First-principles data

| compound | case | method | remark | F 1s XPS peak position on a binding-energy scale zeroed at the adsorbate-free surface's vacuum level and calibrated with one measured line [eV] |
|---|---|---|---|---|
| Al₂O₃ (amorphous, 7.2 surface F per nm²) | surface F atom (bonded to 2 Al; 0.2 Å above the adsorbate-free surface's top heavy atom) beside reacted BCl3 (split into BCl2 (on O) and Cl (on Al)), coverage 0.90 per nm² | HSE06 ΔSCF on r²SCAN+rVV10 geometries | its lab check passed, but had no case like this; one small patch, and a learned potential made the glass; the surface is metastable, as it has a lower form; other products may be lower | 692.97 |
| amorphous HfO₂ with 6.7 OH groups/nm² | F atom (bonded to Si; accepting an H bond from O; one of 2 alike) of intact adsorbed SiF4, coverage 0.84 per nm² | HSE06 ΔSCF on r²SCAN+rVV10 geometries | its lab check passed, but had no case like this; one small patch, and a learned potential made the glass | 689.86 |